Mg2NbPd8 [C2/m] | r2SCAN | 4d orbital population per Nb atom (occupied states): 3.9 | normalized first moment of the occupied Nb 4d projected density of states about E_F: -3.13 eV | 4d orbital population per Pd atom (occupied states): 9.4 | normalized first moment of the occupied Pd 4d projected density of states about E_F: -2.96 eV
Ba4Ga2Te2S5 [P4/mbm] | r2SCAN+rVV10 | 5p orbital population per Ba atom (occupied states): 6.0 | DOS-weighted average of E − E_VBM over occupied Ba 5p states: -12.28 eV | 4s orbital population per Ga atom (occupied states): 1.0 | DOS-weighted average of E − E_VBM over occupied Ga 4s states: -7.03 eV | 4p orbital population per Ga atom (occupied states): 1.9 | 5s orbital population per Te atom (occupied states): 1.7
triclinic Tl₂InVBr₆ [P1̄, #2] | r2SCAN+U+rVV10 | 3d orbital population per V atom (occupied states): 3.5 | DOS-weighted average of E − E_VBM over occupied V 3d states: -2.19 eV | 4p orbital population per Br atom (occupied states): 5.4 | DOS-weighted average of E − E_VBM over occupied Br 4p states: -2.54 eV
Pd6In2As [P-62m] | r2SCAN | 4s orbital population per As atom (occupied states): 1.6 | normalized first moment of the occupied As 4s projected density of states about E_F: -12.05 eV | 4p orbital population per As atom (occupied states): 3.4 | normalized first moment of the occupied As 4p projected density of states about E_F: -4.94 eV
Cu3Ag [P21/m] | r2SCAN | 3d orbital population per Cu atom (occupied states): 9.8 | normalized first moment of the occupied Cu 3d projected density of states about E_F: -2.85 eV | 4d orbital population per Ag atom (occupied states): 9.8 | normalized first moment of the occupied Ag 4d projected density of states about E_F: -5.13 eV
monoclinic ZrNbSe₄ [C2/m, #12] | r2SCAN+rVV10 | 4d orbital population per Zr atom (occupied states): 2.8 | 4d orbital population per Nb atom (occupied states): 4.0 | 4p orbital population per Se atom (occupied states): 4.4 | normalized first moment of the occupied Se 4p projected density of states about E_F: -3.28 eV
rhombohedral SnAs₂Se₄ [R3̄m, #166] | r2SCAN+rVV10 | 5s orbital population per Sn atom (occupied states): 1.8 | DOS-weighted average of E − E_VBM over occupied Sn 5s states: -5.87 eV | 5p orbital population per Sn atom (occupied states): 1.8 | 4s orbital population per As atom (occupied states): 1.9 | DOS-weighted average of E − E_VBM over occupied As 4s states: -10.55 eV | 4p orbital population per As atom (occupied states): 2.7
trigonal CsLa(SeO₄)₂ [P3̄, #147] | r2SCAN | 5p orbital population per Cs atom (occupied states): 6.0 | DOS-weighted average of E − E_VBM over occupied Cs 5p states: -5.28 eV | 5d orbital population per La atom (occupied states): 1.0 | DOS-weighted average of E − E_VBM over occupied La 5d states: -3.00 eV | 4f orbital population per La atom (occupied states): 0.2 | DOS-weighted average of E − E_VBM over occupied La 4f states: -1.76 eV
Ti5C4N [Immm] | r2SCAN | 3d orbital population per Ti atom (occupied states): 2.6 | normalized first moment of the occupied Ti 3d projected density of states about E_F: -3.56 eV | 2p orbital population per C atom (occupied states): 3.4 | normalized first moment of the occupied C 2p projected density of states about E_F: -3.42 eV | 2p orbital population per N atom (occupied states): 4.2 | normalized first moment of the occupied N 2p projected density of states about E_F: -4.79 eV
tetragonal TaPd₁₂Zn₃ [P4/mmm, #123] | r2SCAN | 5d orbital population per Ta atom (occupied states): 3.6 | normalized first moment of the occupied Ta 5d projected density of states about E_F: -3.42 eV | 4d orbital population per Pd atom (occupied states): 9.4 | normalized first moment of the occupied Pd 4d projected density of states about E_F: -2.78 eV | 3d orbital population per Zn atom (occupied states): 10 | normalized first moment of the occupied Zn 3d projected density of states about E_F: -6.92 eV
tetragonal Ti₃TaIn₂ [P4/mmm, #123] | r2SCAN | 5p orbital population per In atom (occupied states): 2.5 | normalized first moment of the occupied In 5p projected density of states about E_F: -2.86 eV
tetragonal ScTaSn [P4/nmm, #129] | r2SCAN | 3d orbital population per Sc atom (occupied states): 1.8 | normalized first moment of the occupied Sc 3d projected density of states about E_F: -1.73 eV | 5d orbital population per Ta atom (occupied states): 4.1 | normalized first moment of the occupied Ta 5d projected density of states about E_F: -2.03 eV | 5s orbital population per Sn atom (occupied states): 1.4 | normalized first moment of the occupied Sn 5s projected density of states about E_F: -8.12 eV
hexagonal Hf₄C₂BiSe [P6̄m2, #187] | r2SCAN | 6p orbital population per Bi atom (occupied states): 3.4 | normalized first moment of the occupied Bi 6p projected density of states about E_F: -3.72 eV | 4p orbital population per Se atom (occupied states): 4.5 | normalized first moment of the occupied Se 4p projected density of states about E_F: -5.08 eV
rhombohedral YAmN₂ [R3̄m, #166] | r2SCAN | 4d orbital population per Y atom (occupied states): 1.4 | normalized first moment of the occupied Y 4d projected density of states about E_F: -2.72 eV | 6d orbital population per Am atom (occupied states): 1.5 | normalized first moment of the occupied Am 6d projected density of states about E_F: -2.88 eV | 5f orbital population per Am atom (occupied states): 6.3 | normalized first moment of the occupied Am 5f projected density of states about E_F: -0.89 eV
monoclinic CsRh₅S₈ [C2/m, #12] | r2SCAN | 5p orbital population per Cs atom (occupied states): 6.0 | DOS-weighted average of E − E_VBM over occupied Cs 5p states: -8.82 eV | 4d orbital population per Rh atom (occupied states): 7.8 | DOS-weighted average of E − E_VBM over occupied Rh 4d states: -2.76 eV | 3p orbital population per S atom (occupied states): 4.4 | DOS-weighted average of E − E_VBM over occupied S 3p states: -3.79 eV
triclinic RhV₃S₆ [P1̄, #2] | r2SCAN | 4d orbital population per Rh atom (occupied states): 7.8 | normalized first moment of the occupied Rh 4d projected density of states about E_F: -3.41 eV | 3d orbital population per V atom (occupied states): 3.7 | normalized first moment of the occupied V 3d projected density of states about E_F: -2.39 eV | 3p orbital population per S atom (occupied states): 4.6 | normalized first moment of the occupied S 3p projected density of states about E_F: -3.88 eV
triclinic LaAgW₂O₈ (silver lanthanum double tungstate) [P1̄, #2] | r2SCAN | 4d orbital population per Ag atom (occupied states): 9.8 | DOS-weighted average of E − E_VBM over occupied Ag 4d states: -1.95 eV | 5d orbital population per La atom (occupied states): 1.0 | DOS-weighted average of E − E_VBM over occupied La 5d states: -4.57 eV | 4f orbital population per La atom (occupied states): 0.2 | DOS-weighted average of E − E_VBM over occupied La 4f states: -3.31 eV
rhombohedral Sr₂IrGa [R3m, #160] | r2SCAN+rVV10 | 5d orbital population per Ir atom (occupied states): 8.4 | normalized first moment of the occupied Ir 5d projected density of states about E_F: -2.42 eV | 4s orbital population per Ga atom (occupied states): 1.5 | normalized first moment of the occupied Ga 4s projected density of states about E_F: -6.83 eV | 4p orbital population per Ga atom (occupied states): 2.5 | normalized first moment of the occupied Ga 4p projected density of states about E_F: -2.92 eV
orthorhombic Gd(SO₄)F (gadolinium fluoride sulfate) [Pnma, #62] | r2SCAN | 5d orbital population per Gd atom (occupied states): 1.1 | DOS-weighted average of E − E_VBM over occupied Gd 5d states: -3.61 eV | 4f orbital population per Gd atom (occupied states): 7.1 | DOS-weighted average of E − E_VBM over occupied Gd 4f states: -2.04 eV | 3p orbital population per S atom (occupied states): 1.2 | DOS-weighted average of E − E_VBM over occupied S 3p states: -6.04 eV
monoclinic NiSc₂B₄O₁₀ [P2₁/c, #14] | r2SCAN+U | 3d orbital population per Ni atom (occupied states): 8.2 | DOS-weighted average of E − E_VBM over occupied Ni 3d states: -2.63 eV | 3d orbital population per Sc atom (occupied states): 1.1 | DOS-weighted average of E − E_VBM over occupied Sc 3d states: -3.44 eV | 2p orbital population per B atom (occupied states): 1.0 | DOS-weighted average of E − E_VBM over occupied B 2p states: -6.16 eV
tetragonal Sm₂Bi₂Ti₃O₁₂ [I4/mmm, #139] | r2SCAN | 5d orbital population per Sm atom (occupied states): 1.1 | DOS-weighted average of E − E_VBM over occupied Sm 5d states: -2.98 eV | 6s orbital population per Bi atom (occupied states): 1.8 | DOS-weighted average of E − E_VBM over occupied Bi 6s states: -8.62 eV | 6p orbital population per Bi atom (occupied states): 1.3 | DOS-weighted average of E − E_VBM over occupied Bi 6p states: -3.75 eV
hexagonal Sc₃PtIn₃Ge₂ [P6̄2m, #189] | r2SCAN | 3d orbital population per Sc atom (occupied states): 1.9 | normalized first moment of the occupied Sc 3d projected density of states about E_F: -2.22 eV | 5d orbital population per Pt atom (occupied states): 9.0 | normalized first moment of the occupied Pt 5d projected density of states about E_F: -4.33 eV | 5s orbital population per In atom (occupied states): 1.0 | normalized first moment of the occupied In 5s projected density of states about E_F: -7.07 eV
hexagonal TlCaP₃O₉ [P6̄c2, #188] | r2SCAN | 2p orbital population per O atom (occupied states): 5.0 | DOS-weighted average of E − E_VBM over occupied O 2p states: -3.24 eV
rhombohedral Ca₂PbZrO₆ [R3, #146] | r2SCAN | 6s orbital population per Pb atom (occupied states): 1.0 | DOS-weighted average of E − E_VBM over occupied Pb 6s states: -6.61 eV | 6p orbital population per Pb atom (occupied states): 0.9 | DOS-weighted average of E − E_VBM over occupied Pb 6p states: -3.04 eV | 4d orbital population per Zr atom (occupied states): 1.8 | DOS-weighted average of E − E_VBM over occupied Zr 4d states: -2.36 eV